Computed values

formula; symmetry; system; theory; result
L21 MnCo₂Si; -; Ca_Mn, 1/8 substitution; HISS; "density of states within about 0.4 eV of the Fermi energy 0.424 states/eV per atom; DOS spin polarization near EF -32.80 %; M_tot per cell 38.23 μB; maximum site-projected spin moment 3.708 μB"
calcium metagermanate perovskite; Pnma, no. 62; (100) face, film thickness 10.6 Å; vdW-DF3-opt2; ionisation energy 6.55 eV
potassium gold phosphide (K₂AuP); Cmcm, no. 63; Bi_P, 1/8 substitution; r2SCAN; substitution energy 0.54 eV
tantalum silicide (Ta₃Si); I-4, no. 82; (100) face, film thickness 10.2 Å; r2SCAN; work function 4.11 eV